formula	space group	system	functional	result	experiment
CdPtS3	R-3	(0001)-oriented surface	DFT-r2SCAN	ionization potential 6.0 eV	-
C2Re3W	P3m1	-	r²SCAN, from the Fermi surface	mean plasma energy ħω_p 4.11 eV	-
half-Heusler titanium nickel stannide	F-43m	-	DFT-r2SCAN	E_form -0.6 eV per atom	-
MgP3Te	P21	-	r²SCAN+rVV10 with independent particles and HSE06's gap	spread in the absorption edge across light polarizations 1.48 eV; high-frequency dielectric constant ε_∞ in the independent-particle approximation 7.86; photovoltaic efficiency limit for an absorber thickness of 500 nm 25.2 %; absorption coefficient at 589 nm 3.17 per μm	-
beta-gallium oxide hydroxide	Pmn2_1	-	DFT-HSE06	theoretical direct gap E_g^dir 5.16 eV	GaO(OH) (α, orthorhombic, Pnma): optical gap 5.27 eV (direct allowed, sol-gel film on quartz annealed at 300 C, UV-VIS absorption)
Al8Nb5O48Sr16Ta3	P4/mmm	-	Meep, on r²SCAN with the gap of HSE06	wire-grid extinction ratio (ER) at λ = 193 nm 43.6 dB	-
AsRuSe	P2_1	-	DFT-HSE06	theoretical energy gap 1.7 eV	-
O9Rb2Si4	P-1	-	an optimally tuned hybrid with spin-orbit coupling	theoretical energy gap 8.5 eV	-
As3B4P	I-42m	temperature: 300	DFT-HSE06	lattice thermal conductivity along the c axis at 300 K (BTE, HSE06) 339.70 W/(m K)	-
Ba3CeSe7	Imm2	-	DFT-HSE06	theoretical direct gap E_g^dir 1.84 eV	-
GdNO6W2	Pa-3	-	HSE06, on the structure from r²SCAN, of the electrons alone, at long wavelengths	refraction index 1.691; n_max − n_min 0.000	-
mullite-type BiMn2O5	-	temperature: 300, mass of: Bi, mass: 137.3	Boltzmann equation in r²SCAN+U, with Bi's mass set to 137.3	mean fractional linewidth ⟨Γ/ω⟩ at T = 300 K from the phonon BTE (r2SCAN+U, one element assigned a different mass) 1.45 %; relative coherence contribution to the lattice thermal conductivity at 300 K (BTE, r2SCAN+U, mass of one element modified) 8.31 %; ratio of four-phonon to total scattering for heat-transporting modes at T = 300 K in an r2SCAN+U BTE calculation with the mass of one atomic species altered 5.3 %; κ-weighted median phonon MFP at 300 K with mass substitution on one element (Boltzmann transport, r2SCAN with Hubbard U) 49.8 nm	-